Calculated properties

Zr3S2Se2Te2 (P-3m1), +1% biaxial strain in the (0001) plane | BEEF-vdW | volume: 28.9 Å³ per atom
Co-Pd-Fe compound CoPd3Fe3 (#160) | SevenNet-0 (machine-learned potential) | energy of formation: 0.02 eV per atom
Hf-Mn compound Hf4Mn (#72), biaxial ε∥ = +1%, (001) plane | LDA (remark: doubtful: the smearing may have much effect on the result) | net moment: 0.00 μB per atom
Ga2Al2PAs3 (#156), uniaxial strain ε = -1% along [0001] | HSE06 | lattice constant a: 3.979 Å | lattice constant c: 12.93 Å | density: 4.207 g/cm³ | mean distance to the nearest neighbour: 2.420 Å | shortest distance from P to its first shell of neighbours: 2.370 Å | longest distance from P to its first shell of neighbours: 2.407 Å